Calculated properties

At the BEEF-vdW on rescaled rev-vdW-DF2 geometries level, F in place of one Si atom in the top plane of the Ni/Si-terminated NiSi(111) surface (axes b < a < c, F relaxes off the site) (remark: the same calculation in rev-vdW-DF2 missed its lab check on pure metals; metastable, as the impurity lies lower away from the site) shows a substitution energy (F taken from gaseous HF minus ½ H2, Si returned to solid Si) of -0.06 eV and a segregation energy (from the like site 4.9 Å deep, negative if this site is favored) of -2.66 eV.
According to HSE, interstitial H atom in the vicinity of the a-Al<sub>2</sub>O<sub>3</sub>/a-In<sub>3</sub>GaZn<sub>2</sub>O<sub>8</sub> interface (site in a-Al<sub>2</sub>O<sub>3</sub> at 5.8 Å from interface no. 1, bound to 1 O in the +1 state and to 2 Al in the -1 state) (remark: one site in one model; one charge is only metastable; its depth differs with its charge; this method missed its lab check) has a transition level above valence band of amorphous In3GaZn2O8 (+1/0) of 5.20 eV, a transition level below conduction band of amorphous In3GaZn2O8 (+1/0) of -2.93 eV, a transition level above valence band of amorphous Al2O3 (+1/0) of 5.31 eV, a transition level below conduction band of amorphous Al2O3 (+1/0) of 0.13 eV, a transition level above valence band of amorphous In3GaZn2O8 (+1/-1) of 3.53 eV and a transition level below conduction band of amorphous In3GaZn2O8 (+1/-1) of -1.26 eV.
At the rev-vdW-DF2//r²SCAN+rVV10 level, the reaction Ru(EtCp)2 → C14H17Ru* + H* (by C-H scission; Ru(EtCp)2 = bis(ethylcyclopentadienyl)ruthenium) at a full inhibitor layer of bis(dimethylamino)dimethylsilane (bound by SiMe2(NMe2)2 → SiC6H17N2* + ½ H2; 1.9 per nm²), less one molecule per cell, on clean Ru(0001) (A = 1.57 nm² per cell) (remark: not checked against measurements; an unconfirmed saddle) shows a transition-state energy (relative to the separated reactants) of -0.34 eV, an activation barrier (from the adsorbed state) of 0.66 eV and a shift of the transition-state energy by the inhibitor (inhibited less uninhibited surface, each at its best site) of 1.50 eV.
At the ωB97M-V//ωB97X-D3(BJ) level, the gas-phase dissociation NiPr⁺ (rearranged) → iPr⁺ + N (parent molecule: isopropylnitrene) (remark: not checked against measurements) shows a dissociation energy at 0 K of 4.00 eV.
According to ωB97M-V//ωB97X-D3(BJ), the gas-phase oxidative addition of CH<sub>3</sub>OH to Ru(tmm)(CO)<sub>2</sub> to give RuH(CH<sub>3</sub>O)(tmm)(CO)<sub>2</sub> (tmm: trimethylenemethane) (remark: this method missed its lab check on activation energies) has an activation enthalpy at 298 K (from separated reactants, singlet path) of 94.0 kJ/mol.
According to r²SCAN, Mo (Im-3m, No. 229) (under [111] uniaxial compressive stress) (remark: past the first instability in r2SCAN) has a transverse strain (along [1-10], at 24% compressive strain) of 10.6 %, a transverse strain (along [1-10], at 26% compressive strain) of 12.0 %, a transverse strain (along [1-10], at 28% compressive strain) of 14.0 % and a transverse strain (along [1-10], at 30% compressive strain) of 16.0 %.
According to ωB97M-V/C-PCM//B3LYP-D4, the aqueous-phase reaction of HF with Si(SiH<sub>3</sub>)<sub>2</sub>F-SiH<sub>3</sub> (Si cluster model) that breaks the Si-Si bond (3 additional explicit water molecules, 1 M etchant, associative mechanism) (remark: this method missed its lab check; the vibrations don't confirm a saddle) has a Gibbs energy barrier at 25 °C (largest rise from the reactants or any minimum reached first) of 100.2 kJ/mol and a log10 of the Eyring rate per bond in s⁻¹ (25 °C, 1 mol/L of etchant) of -4.8.
According to r²SCAN ΔSCF, a Ga atom (neighbours O at 1.89, 1.91, 2.04, 2.05 and 2.09 Å; nearest metal Ga at 3.02 Å; 3.66 Å from the defect) at interstitial H (charge +1; as a hydroxyl; nearest metals Ga at 2.4 Å, In at 2.5 Å, Ga at 2.6 Å, In at 2.7 Å and Ga at 2.8 Å) in In-Ga-O in the amorphous phase (In:Ga at. ratio 1:2) (remark: not checked against measurements; a learned potential made the glass; without the cell's charged background, about 0.2 eV higher per unit of positive charge) has a core-level Ga 2p binding-energy shift (relative to its element's mean in the defect-free film) of 0.10 eV.
According to PBE0-D3(BJ)//ωB97X-D3(BJ), electron-impact ion-pair formation of Ge⁺ and I⁻ from gas-phase GeI (remark: not checked against measurements) has a thermochemical threshold energy at 0 K of 7.84 eV.
According to HISS, holes self-trapped as a peroxide in the +2 charge state in amorphous indium zinc oxide (In:Zn atomic ratio 1:2) (on atoms within a few Å of an O site at the top of the valence band, originally bonded to Zn at 1.93 Å, Zn at 1.97 Å, Zn at 2.00 Å, Zn at 2.03 Å, Fermi level at the conduction band minimum, against the perfect film) (remark: a learned potential made the glass; not checked against measurements, and a related check on crystals missed; one site in one model) has a formation energy (charge +2) of 4.41 eV.
At the PBE0-D3(BJ)/SMD//B3LYP-D4 level, the wet-etch step in which HF in water breaks the W-O bond of the WO<sub>3</sub> cluster model WO<sub>2</sub>(OH)-OWO<sub>2</sub>OH (with 3 extra explicit water molecules and 1 M etchant, route where the new group first attaches to the metal) (remark: this method missed its lab check; the metal has fewer neighbors than in many solids, so may react far more easily than its film; the metal may hold too few waters; ωB97M-V's barriers on metals are below measured ones; forms with a further bridge, which can be much lower, were left out) shows a Gibbs energy barrier at 25 °C (largest rise from the reactants or any minimum reached first) of 41.4 kJ/mol and a log10 of the Eyring rate per bond in s⁻¹ (25 °C, 1 mol/L of etchant) of 5.5.
At the transition-state theory on HSE06-D3(BJ)//r²SCAN+rVV10 level, the reaction NH2* + tBuCOOH → O2CtBu* + NH3 (tBuCOOH = pivalic acid) on amorphous Si<sub>3</sub>N<sub>4</sub> surface with 4.3 NH<sub>2</sub> nm⁻² and 4.3 NH nm⁻² (lateral cell area 1.16 nm², under 10 Pa of gas) (remark: r2SCAN+rVV10 missed its lab check on sticking probabilities; its edge-sharing tetrahedra may be unusually reactive; one patch of a glass that a learned potential made; the slab has a lower form) shows a Arrhenius activation energy of the reaction from the adsorbed state (250 °C) of 0.89 eV, a log10 of the rate constant of the reaction from the adsorbed state in s⁻¹ (250 °C) of 4.6, a log10 of the reverse rate constant in s⁻¹ (250 °C) of 5.9 and a log10 of the reaction probability per collision (250 °C) of -3.4.
At the PBE0-D3(BJ)//ωB97X-D3(BJ) level, the gas-phase dissociative electron attachment e⁻ + Mo(cod) → Mo⁻ + cod (cod: 1,5-cyclooctadiene) (remark: not checked against measurements) shows a thermochemical threshold energy at 0 K of 1.42 eV.
According to HSE06 ΔSCF on r²SCAN geometries, an In atom (neighbours O at 2.03, 2.08, 2.12, 2.12 and 2.25 Å; nearest metal Ga at 3.00 Å; 2.3 Å from the defect) at an O vacancy (charge +2; the missing O was bonded to 3 In; nearest metals In at 2.3 Å, In at 2.5 Å, In at 2.7 Å, Ga at 3.3 Å and Ga at 3.9 Å) in amorphous phase of In-Ga-Zn-O with 1:2:1 cation stoichiometry (remark: not checked against measurements; a learned potential made the glass; without the cell's charged background, about 0.2 eV higher per unit of positive charge) has a core-level In 3d binding-energy shift (relative to its element's mean in the defect-free film) of 0.08 eV.
At the r²SCAN+rVV10//rev-vdW-DF2 level, the reaction AlHF* → AlF* + H* on Al/Co-terminated CoAl(110) (remark: the same calculation in rev-vdW-DF2 missed its lab check; the slab's lower magnetic state isn't used) shows an activation barrier from the adsorbed reactant of 0.02 eV.
At the B3LYP-D4/C-PCM level, the third transition state in the aqueous cleavage of the Si-O bond of Si(OSiH3)3-OSiH3 (a cluster model of SiO2) by HF with H3O⁺ (3 further explicit waters, etchant at 1 mol/L, its parts already together, associative path; at this point: Si-O breaks) shows a Si-O distance (bond to the leaving group) of 2.220 Å and a magnitude of the imaginary frequency of 89 cm-1.